Simulation summary

- MgNi₂O₄ (magnesium nickel oxide) [Imma]: r²SCAN+U rigidity modulus 93 GPa, modulus of elasticity in tension 232 GPa
- Co3Ni4Cu [P4/mmm]: DFT (r2SCAN) rigidity modulus 88 GPa, modulus of elasticity in tension 233 GPa
- CaCu3Ge4O12 [Im-3]: r²SCAN+U rigidity modulus 140 GPa, modulus of elasticity in tension 351 GPa
- intermetallic V₅Rh₃ [P4̄m2]: DFT (r2SCAN) rigidity modulus 90 GPa, modulus of elasticity in tension 240 GPa
- HC(NH2)2FeS2 [P-1]: r²SCAN+rVV10 rigidity modulus 7 GPa, modulus of elasticity in tension 18 GPa
- Al₂WO₆ (aluminum tungsten oxide) [P4₂/mnm]: DFT (r2SCAN) rigidity modulus 144.3 GPa, modulus of elasticity in tension 361 GPa
- Ta₆Co₆Si (tantalum cobalt silicide) [P6₃/mmc]: DFT (r2SCAN) rigidity modulus 133 GPa, modulus of elasticity in tension 340 GPa
- Co2GaAl [P4/mmm]: DFT (r2SCAN) rigidity modulus 108 GPa, modulus of elasticity in tension 271 GPa
- PbPtO₂ (lead platinum oxide) [Imma]: DFT (r2SCAN) rigidity modulus 23 GPa, modulus of elasticity in tension 64 GPa
- Cu₄FeIn₈Mn₃O₂₀ [P6̄m2]: r²SCAN+U rigidity modulus 42 GPa, modulus of elasticity in tension 116 GPa
- lithium oxide (Li₂O) [P6̄2m]: DFT (r2SCAN) rigidity modulus 60 GPa, modulus of elasticity in tension 147 GPa [measured: Li2O (Fm-3m): Young's modulus = 140 GPa (ceramic)]
- Ti₂Fe₂CuSb₂ (titanium iron copper antimonide) [R3m]: DFT (r2SCAN) rigidity modulus 42 GPa, modulus of elasticity in tension 113 GPa
- intermetallic HfTiFe₃Ga [R3m]: DFT (r2SCAN) rigidity modulus 91 GPa, modulus of elasticity in tension 225 GPa
- NiRuO3(OH) [Pm]: r²SCAN+U rigidity modulus 90 GPa, modulus of elasticity in tension 225 GPa
- WMoB (tungsten molybdenum boride) [P4/mbm]: DFT (r2SCAN) rigidity modulus 163.2 GPa, modulus of elasticity in tension 419 GPa
- C₂F₁₄LiP [P1̄]: r²SCAN+rVV10 rigidity modulus 7 GPa, modulus of elasticity in tension 17 GPa
- Fe₂O(SO₄)₂·6H₂O [P1̄]: r²SCAN+U rigidity modulus 8 GPa, modulus of elasticity in tension 21 GPa
- LaIr2O6 [P-31m]: DFT (r2SCAN) rigidity modulus 43 GPa, modulus of elasticity in tension 119 GPa
- ThCo₂Si₂ (thorium cobalt silicide) [I4/mmm]: DFT-PBEsol rigidity modulus 83 GPa, modulus of elasticity in tension 213 GPa
- CuCd₄O₅ (copper cadmium oxide) [P2₁/c]: r²SCAN+U rigidity modulus 51 GPa, modulus of elasticity in tension 137 GPa
- Mn₂BiTe (manganese bismuth telluride) [Pnma]: DFT (r2SCAN) rigidity modulus 21 GPa, modulus of elasticity in tension 54 GPa
- ilmenite-type CuO₃V [R3̄]: DFT (r2SCAN) rigidity modulus 38 GPa, modulus of elasticity in tension 106 GPa
- intermetallic DyPtAu [P6̄2m]: DFT (r2SCAN) rigidity modulus 30 GPa, modulus of elasticity in tension 84 GPa
- Cu₂MgS₄Si [Pmn2₁]: DFT (r2SCAN) rigidity modulus 31 GPa, modulus of elasticity in tension 83 GPa